Simulation summary

Crystal; Space group; Case; Method; Result; lab value
Al4PAs3; I-42m; -; PBE; E_f -0.52 eV/atom; -
GaBP2; P3m1; -0.5% (0001) biaxial strain; PBEsol; "strain energy per atom 0.666 meV atom⁻¹; average in-plane stress (tensile positive) -1.348 GPa"; -
bismuthyl fluoride (BiOF); Fddd; -; r²SCAN; energy relative to the P4/nmm phase 37.25 meV atom⁻¹; -
baddeleyite-type TiO2; P21/c; +3% biaxial strain in the (100) plane, other dimensions held; PBEsol; calculated minimum vertical band gap 2.324 eV; unstrained TiO2 (anatase, I41/amd): smallest direct gap 3.5 eV